r2SCAN+rVV10 with HSE06 band edges run on Ag2Ga2Te3Se [C2], fluorine-for-selenium substitution, in the growth that favours it most finished: formation energy with Fermi level at valence band top (charge +1) = 1.14 eV, formation energy with Fermi level at valence band top (charge 0) = 2.19 eV, formation energy with Fermi level at valence band top (charge -1) = 2.59 eV
r2SCAN with HSE06 band edges run on Ag2CO3 [P21/m], interstitial Cu, in equilibrium with the phases into which the crystal would decompose finished: formation energy with Fermi level at valence band top (charge +1) = 0.94 eV, formation energy with Fermi level at valence band top (charge -1) = 3.96 eV
r2SCAN with HSE06 band edges run on strontium nitride fluoride (Sr2NF) [Fd-3m], nitrogen monovacancy, in the growth that favours it most finished: formation energy with Fermi level at valence band top (charge +3) = -2.13 eV, formation energy with Fermi level at valence band top (charge +2) = -2.03 eV, formation energy with Fermi level at valence band top (charge +1) = -0.72 eV, formation energy with Fermi level at valence band top (charge 0) = 1.72 eV
r2SCAN+rVV10 with HSE06 band edges run on HgCdSeS [R3m], indium-for-cadmium substitution, in the growth that favours it most finished: formation energy with Fermi level at valence band top (charge +1) = -0.58 eV, formation energy with Fermi level at valence band top (charge 0) = 0.11 eV